Formula  Space group  System  experiment  Theory  Remark  Result
Ga$_4$Al$_4$AsSb$_7$  No. 8  Al-site Mg (Mg$_{Al}$) (site 4 of 4), 1 in 12  -  r²SCAN  -  computed largest gap near E$_F$ 0.649 eV; computed energy gap between occupied and unoccupied states 0.000 eV
CaRhP  No. 198  P-site S (S$_{P}$), 1 in 8  -  GGA-PBEsol  -  substitutional energy -0.19 eV
A7 elemental antimony  -  substitutional Au (Au$_{Sb}$), 1.85% Au  -  AM05  -  DOS within ~0.4 eV of E$_F$ 0.274 states/eV per atom
VSnO$_2$  No. 166  -  -  r²SCAN  -  computed energy band gap 0.00 eV
Nb$_2$MnSi$_2$ (100) surface  No. 127  9.5 Å film  -  HISS  not the ground state  work function 4.09 eV
Mg$_2$Si$_2$P$_3$As  No. 5  -  -  r²SCAN  -  cell length a 11.77 Å; lattice parameter b 5.752 Å; c lattice constant 5.789 Å
Zn$_3$Ta$_2$O$_8$  No. 15  Zn-site Sb (Sb$_{Zn}$) (site 2 of 2), 1 in 6  -  r²SCAN  doubtful: two programs disagree under PBEsol  substitutional energy 3.72 eV
Ti$_3$Ge$_2$  No. 127  neutral Ge-on-Ti antisite (Ge$_{Ti}$) (4-fold site), 30-atom cell  -  OFR2  -  DOS within ~0.4 eV of E$_F$ 0.710 states/eV per atom
W2Mo3S2Se8  Cm  -  -  rVV10  -  formation energy -0.62 eV atom⁻¹
Ta$_6$WMo (100) surface  No. 139  11.4 Å film  -  SOGGA  doubtful  DOS within ~0.2 eV of E$_F$ 0.958 states/eV per atom
IrGe$_2$  No. 225  neutral vacancy on the Ge sublattice (V$_{Ge}$), 24-atom cell, Ge-rich  -  HSE  doubtful: it includes the strain energy of another functional's geometry  energy of formation 1.68 eV
HfZr$_2$NbZn$_8$  No. 8  neutral vacancy on the Zr sublattice (V$_{Zr}$) (next to 1 Hf, 12 Zn and 3 Zr), 36-atom cell  -  GGA-PBEsol  -  DOS within ~0.4 eV of E$_F$ 0.806 states/eV per atom
NbW4CN4  P3m1  P substituting for N (site 3 of 4), 25% P  -  HISS  -  DOS within ~0.4 eV of E$_F$ 0.355 states/eV per atom
Mg$_8$La  -  film, in (110) orientation,, about 14 Å thick ({100} on the underlying cubic axes), with Ca for the outermost Mg  -  WC  -  computed energy band gap 0.00 eV
B2 TiRu  No. 221  Ti-site Mn (Mn$_{Ti}$), 6.25% Mn  -  EV93  -  DOS within ~0.4 eV of E$_F$ 0.343 states/eV per atom; spin polarization P close to the Fermi level 21.87 %; total magnetization of the cell 4.254 μB; maximum local spin moment 3.655 μB
SrCa$_3$Zn (010) surface  No. 8  6.2 Å film  -  r²SCAN  -  mean nearest-neighbour distance 3.146 Å; slab thickness between the outermost nuclei 5.010 Å; shortest interatomic distance 2.494 Å
Y2RhSi2  P4/mbm  (100) surface, 9.7 Å film  -  GGA-PBEsol  -  surface formation energy 1.68 J/m2
V$_3$Mn$_2$Fe (110) surface  No. 123  8.0 Å film  -  r²SCAN  doubtful  DOS within ~0.2 eV of E$_F$ 0.700 states/eV per atom; spin polarization P close to the Fermi level -22.04 %; maximum local spin moment 3.450 μB
fluorite protactinium(IV) oxide (110) surface  -  3.8 Å film  -  r2SCAN-L  doubtful: it includes the strain energy of another functional's geometry  surface formation energy 1.24 J/m2
Zn$_3$Al$_2$Sn$_3$N$_8$  No. 81  neutral vacancy on the Al sublattice (V$_{Al}$) (site 2 of 2), 32-atom cell, from the pure elements  -  DFT-LDA  doubtful: it includes the strain energy of another functional's geometry  energy of formation 7.94 eV
Ga$_2$Ge$_2$TeS  No. 10  -  -  r2SCAN+D3(BJ)  doubtful: the cell and its end members may not have kept one structure  enthalpy of mixing ΔH$_{mix}$ from the R$\bar{3}$m end members GaGeTe and GaGeS 1.243 meV per atom
Na3BiO4  P2/c  -  formation enthalpy = -288 kcal/mol, or -1.56 eV/atom (298 K)  r2SCAN+D3(BJ)  doubtful: it includes the strain energy of another functional's geometry  formation energy -1.63 eV atom⁻¹
ScHfIr$_2$ (110) surface  No. 123  4.4 Å film  -  r2SCAN+SOC  -  work function 4.04 eV
Ti$_3$Ir  No. 225  -  Ti3Ir (A15, Pm-3n): band gap = 0 eV (a metal, no gap)  HSE  -  computed energy band gap 0.00 eV